First-principles data

r2SCAN on r2SCAN+rVV10 geometries gives the adsorbed product of the step C5H5* → C5H4* + H* (earlier: Cp is adsorbed alone) on bare (110)-oriented tungsten surface (adsorption density 0.88 nm⁻²) (remark: the product may have lower forms) a work function with the adsorbate of 4.34 eV.